Formula & Symmetry & Method & Result \\
\hline
triclinic In3ZrF7 & P1, #1 & HSE06 hybrid DFT & computed Eg 2.74 eV \\
Sc6WTe2 & P-62m & r2SCAN meta-GGA & Fermi-level density of states 0.83 per eV per atom \\
monoclinic Rb4AuBr7 & C2/m, #12 & r2SCAN+rVV10 & total DOS at the Fermi energy calculated with SOC 0.06 per eV per atom \\
hexagonal Sc2O2S & P63/mmc, #194 & HSE06 hybrid DFT & computed Eg^dir 3.78 eV; computed Eg^SOC 3.16 eV \\
triclinic FeTeBr7 & P1, #1 & r2SCAN+U+rVV10 shifted to the HSE06 gap & zero-frequency electronic refractive index 2.19; electronic dielectric constant 4.79; refractive index at 589 nm 2.38; long-wavelength refractive-index anisotropy 0.050; refractive-index anisotropy at 589 nm 0.065; Abbe number 6.3 \\
Ag8SiTe6 & Pmn21 & r2SCAN+rVV10 & CBM effective mass 0.29 m_0 \\
triclinic C14H30N4O10 & P-1, #2 & r2SCAN+rVV10 & CB effective mass me* at 20° from the a* direction 17 m_0; electron effective mass along a direction 21° from [1−10] 38 m_0 \\
Mg6Pd & Cmcm & r2SCAN meta-GGA & ratio of absorption cross-section to particle volume for a small sphere suspended in water at wavelengths of 400 to 700 nm 11 μm²/μm³; ratio of absorption cross-section to particle volume for a small sphere suspended in water at wavelengths of 700 to 1350 nm 2.2 μm²/μm³ \\
monoclinic As2Se3 & P21/c & r2SCAN+rVV10 & effective mass of holes at 6° to the c-axis 0.35 m_0; m*h,b 1.3 m_0; hole effective mass at 6° from the normal to the bc plane 5.7 m_0 \\
monoclinic K2MoCl2F4 & C2/m, #12 & r2SCAN+U & volume 25.4 Å3/atom \\
tetragonal Hf3Ni4Bi2Sb2 & I-42m, #121 & r2SCAN meta-GGA & average Bader charge of Hf 1.59 e; average Bader charge of Ni -0.78 e; average Bader charge of Bi -0.44 e; average Bader charge of Sb -0.39 e \\
tetragonal Sc2PdPt3Si4 & P-4m2, #115 & r2SCAN meta-GGA & ρλ figure of merit along the worst transport axis 15.5 ×10⁻¹⁶ Ω m² \\